First-principles data

formula, space group, case, method, result, measured
tetragonal InSc2Zr, P4/mmm, +2% (001) biaxial strain, hybrid DFT (HSE06), N(E) within ~0.2 eV of E_F 0.738 states/eV per atom; average Fermi velocity 3.923 10⁵ m/s; E(ε) − E(0) 4.161 meV atom⁻¹; direction-averaged in-plane stress σ_ip (positive for tension) 1.473 GPa, -
hexagonal GaInO3, P63/mmc, -, WC, theoretical smallest direct gap 1.769 eV, "GaInO3 (β-Ga2O3 type, C2/m): band gap 3.3 eV (approximate)"